Within PBEsol, TaCu (R3̄m) is found to have a density of electronic states g(E) within roughly 0.2 eV on either side of the Fermi level of 0.759 states/eV per atom. EuPdPtAs2 (P4/nmm) (-1.5% biaxial strain in the (001) plane) was studied in PBE, where its strain perpendicular to the (001) plane equals 1.992 %.